DFT results

## monoclinic manganese(II) carbonate (space group P2/c, #13)
PBEsol results
remark: not the ground state
maximum site-projected spin moment: 4.306 μB
experiment: MnCO3 (calcite, R-3c): ordered moment 5 μB (for Mn)

## (100) tetragonal YIr₂P₂ surface (space group P4/nmm, #129), t_film = 8.2 Å
r²SCAN+D3(BJ)-ATM results
E_vac − E_F: 4.2 eV